Simulation summary

1. CuMn$_3$(PO$_4$)$_4$(001) surface [Pm], O-terminated, with P and O beneath: DFT-r2SCAN (remark: The work function lies outside the usual range, so it may be wrong) work function 9.19 eV
2. ScPdPtGa(111) surface [F-43m], terminated by half a layer of Pd, with Ga beneath: DFT-r2SCAN work function 4.48 eV
3. BaIr$_2$O$_6$(0001) surface [P-31m], terminated by half a layer of Ba, with 3 O beneath: DFT-r2SCAN work function 2.81 eV
4. Pt$_3$Ge(110) surface [I4/mcm], Pt$_2$Ge$_2$-terminated, with Pt beneath: DFT-r2SCAN work function 4.73 eV
5. ScV$_2$Al$_{20}$(100) surface [Fd-3m], terminated by 2 Al, with ScAl$_4$ beneath: DFT-r2SCAN work function 4.36 eV
6. Ba$_3$Sc$_2$TaO$_9$(01-11) surface [P-3m1], Sc$_2$TaO$_6$-terminated, with Ba$_3$O$_3$ beneath: DFT-r2SCAN work function 5.88 eV
7. Ag$_2$BiS$_3$(212) surface [P-1], terminated by Ag$_2$BiS$_2$ (out of Ag$_2$BiS$_3$), with Ag$_2$BiS$_3$ beneath: DFT-r2SCAN work function 5.15 eV
8. AlB2-type ScB2 [P6/mmm], (0001) surface, ending in 2 B over Sc: DFT-r2SCAN work function 5.66 eV [expt.: ScB2 (P6/mmm): work function = 2.9 eV (Richardson constant 4.6, thermionic emission)]
9. Cu$_3$N(110) surface [Pm-3m], CuN-terminated, with 2 Cu beneath: DFT-r2SCAN work function 5.54 eV [expt.: Cu3N (Pm-3m): work function = 5.06 eV]
10. Y$_3$In$_5$(001) surface [Cmcm], YIn$_3$-terminated, with In beneath: DFT-r2SCAN work function 3.84 eV
11. Y$_5$Zn$_4$Al(001) surface [P4/mmm], Y-terminated, with Zn, Y, Zn, Y, Zn, Y and Al beneath: DFT-r2SCAN work function 3.09 eV
12. Ba$_8$As$_5$Se(101) surface [I-4], As-terminated, with Ba and Se beneath: r²SCAN+rVV10 work function 3.84 eV
13. SrPd2Bi2 [P21/m], (001) surface, ending in Pd over Bi: r²SCAN+rVV10 work function 4.37 eV
14. Sr$_6$ScRu$_2$O$_{12}$(110) surface [C2/m], Sr-terminated, with O and ScO beneath: DFT-r2SCAN work function 2.66 eV
15. BaPt$_2$O$_6$(10-12) surface [P-31m], terminated by half a layer of BaO$_2$, with O beneath: DFT-r2SCAN work function 5.28 eV
16. Te(100) surface [C2/m], Te-terminated, with Te and Te beneath: r²SCAN+rVV10 work function 4.58 eV [expt.: Te (A8, P3121): work function = 4.76 eV (photoelectric)]